Computed values

orthorhombic CdGeO₂ in No. 62 was studied in HSE06@PBE, where its calculated Eg equals 2.61 eV.
orthorhombic Hf₂PbSrO₆ in No. 25 was studied in GGA-PBE (remark: doubtful: it includes the strain energy of another functional's geometry), where its E_f equals -2.88 eV per atom.
A free-standing 2D crystal of Mo₂S₃Se (uniaxial Δa/a0 = +0.75%, with a the shortest lattice vector) was studied in SCAN (remark: doubtful), where its ionization energy equals 5.76 eV.
Within GFN1-xTB (tight binding), monoclinic Mo₃WS₈ in No. 8 (remark: doubtful: it relaxed to a cell whose proportions differ from the given one's by over 8%; without LO-TO splitting) is found to have a highest Γ-point phonon frequency of 427 cm⁻¹.
Within PET-MAD-S 1.6 (machine-learned potential), orthorhombic Ti₇ZrSi₈ in No. 47 is found to have a lowest q = 0 optical phonon frequency ν_opt (minus sign if imaginary) of -47.76 cm⁻¹.
TiGeSi2O8 in P3m1 (at 20 GPa) was studied in r²SCAN, where its volume per atom equals 17.2 Å³/atom.
orthorhombic GaIn₃NAs₃ in No. 25 was studied in WC, where its calculated Eg equals 0.00 eV.
Within PET-OMat-S (machine-learned potential), tetragonal Al₃Rh in No. 123 (remark: without LO-TO splitting) is found to have a highest Γ-point phonon frequency of 302 cm⁻¹.